First-principles data

compound & functional & remark & hopping rate per path in the second easiest direction at 25 °C [s⁻¹] & hopping rate per path in the second easiest direction at 100 °C [s⁻¹] & hopping rate per path in the second easiest direction at 250 °C [s⁻¹] & hopping rate per path in the second easiest direction at 400 °C [s⁻¹] \\
\hline
single Ag adatom on clean Si(100)-p(2×2) with buckled dimers & transition-state theory on HSE06//r2SCAN+rVV10 with r2SCAN+rVV10's prefactor & the same calculation in r2SCAN+rVV10 missed its lab check on barriers & 110 & 15000 & 3.9e+06 & 8.6e+07 \\